{"formula": "ordered ScAs0.5Sb0.5", "sg": "R-3m", "xc": "r²SCAN", "average volume per atom [Å3/atom]": 22.9}
{"formula": "ordered Ta0.5Nb0.5C", "sg": "C2/m", "xc": "r²SCAN", "average DOS within approximately ±0.2 eV of the Fermi level [states/eV per atom]": 0.412}
{"formula": "Ag5Pd3", "sg": "Amm2", "xc": "PET-OMat-S (machine-learned potential)", "softest optical mode frequency at q = 0 (negative if unstable) [cm-1]": 74.41}
{"formula": "InF3", "sg": "R-3c", "xc": "GGA-PBEsol", "softest optical mode frequency at q = 0 (negative if unstable) [cm-1]": 101.4, "ε_∞ (isotropic average)": 2.321, "zero-frequency electronic refractive index (directional average)": 1.524, "birefringence Δn (n_e − n_o)": 0.014, "observed": "refractive index = 1.453 (at 589 nm, only one index listed)"}